Computed values

Br at the Σ5 symmetric tilt grain boundary with [001] tilt axis and (310) GB plane in bcc Mo, site of lowest segregation energy, one solute atom per 0.78 nm² | r2SCAN | distance from the Br solute to the nearest Mo atom 2.57 Å | Bader charge of the Br solute -0.70 e | Voronoi volume of the Br solute 17.8 Å³